{"formula": "Ga solute atom at the [001] symmetric tilt Σ5 (310) grain boundary in face-centred cubic Al", "case": "one solute atom per 1.01 nm²", "xc": "r2SCAN", "remark": "only its sign was checked against measurements", "Rice-Wang change in work of separation per solute atom, solute at its most stable site on either fracture surface (negative if embrittling) [eV]": -0.31, "change in work of separation per unit area (solute at its most stable site on either fracture surface) [J m-2]": -0.05}
{"formula": "substitutional Cu on Si sites at the (114)[1-10] symmetric tilt grain boundary of C11b-MoSi2", "case": "one solute atom per 0.81 nm²", "xc": "RPBE", "remark": "not checked against measurements; the fracture surfaces are metastable", "Rice-Wang embrittlement energy per solute atom, signed negative for embrittlers and positive for cohesion enhancers, solute not redistributed after cleavage [eV]": 0.46}
{"formula": "Hf at a Σ = 13 (431)[-111] symmetric tilt GB in body-centred cubic Mo", "case": "one solute atom per 1.01 nm²", "xc": "RPBE", "remark": "only its sign in r2SCAN was checked against measurements", "Rice-Wang change in work of separation per solute atom, solute at its most stable site on either fracture surface (negative if embrittling) [eV]": 0.08}
{"formula": "interstitial O at the coincidence interface of Al-terminated θ-CuAl2(001) with N-terminated WC-type TaN(0001)", "case": "one solute atom per 1.08 nm², matched at 3:15 surface cells, rotated by 15°, TaN strained by 0.1% and -3.7%", "xc": "PBEsol", "remark": "the same calculation in r2SCAN missed its lab check; an idealized interface, with no sites tried inside the TaN; the fracture surfaces are metastable; the conductor would break within itself first", "Rice-Wang change in work of separation per solute atom, solute on the TaN fracture surface (negative if embrittling) [eV]": 1.43}